Task: estimate the HSE06 hybrid DFT result for Ba1 Hf1 S3 [R-3, No. 148].
Answer: computed smallest direct gap 3.588 eV and median energy of the optical transitions 6.886 eV

Task: estimate the PBEsol+D3 result for As2 S2 Se1 [R3m, No. 160] (under biaxial strain of -0.5% in the (0001) plane).
Answer: computed smallest direct gap 0.801 eV

Q: What does rVV10 give for C5H10N2O5 [C2/c, No. 15] (at a pressure of 1 GPa)?
A: The computed smallest direct gap is 4.590 eV.

Q: What does PBE0@PBE give for Al1 Ga2 P3 [Cm, No. 8] ((010)-plane biaxial strain: +2%, cell clamped out of plane)?
A: The computed smallest direct gap is 2.841 eV.

Q: What does HSE06 hybrid DFT give for CsKH2Br4 [I422]?
A: The computed smallest direct gap is 5.496 eV.

Q: What does B3LYP give for CsLaCdTe3 [Cmcm]?
A: The computed smallest direct gap is 2.859 eV.

Task: estimate the DFT-LDA result for Ag3 Hf1 Na1 Te4 [P-43m, No. 215] (uniaxially strained by +2.4% along [001]).
Answer: computed smallest direct gap 1.985 eV

Q: What does TASK give for WMoAs2Br2 [P3m1] (-2% biaxial strain in the (0001) plane)?
A: The computed smallest direct gap is 1.253 eV.

Q: What does PBEsol0 give for LiNbO3-type LiTaO3 (shear strain of +2.25% between the [0001] and [11-20] directions)?
A: The computed smallest direct gap is 5.985 eV.
Measurements on unstrained LiTaO3 (R3c) find a smallest direct gap of 4.9 eV (298 K).

Q: What does HSE06 hybrid DFT give for Au1 Bi1 Cs2 [Cmcm, No. 63]?
A: The computed smallest direct gap is 1.340 eV and the hole mass (harmonic mean over directions) is 1.357 m_e.

Q: What does HSE06 hybrid DFT give for Cu2CdGeSe2Te2 [C2] (-0.8% biaxial strain in the (010) plane)?
A: The computed smallest direct gap is 0.826 eV, the energy relative to the unstrained cell is 0.830 meV/atom and the mean in-plane stress, positive in tension is -0.515 GPa.

Task: estimate the OFR2 result for zinc-blende CdSe [F-43m] (+2.25% uniaxial strain along [111]).
Answer: computed smallest direct gap 0.678 eV
Measurements on unstrained CdSe (sphalerite, F-43m) find a band gap of 1.7 eV (300 K, direct).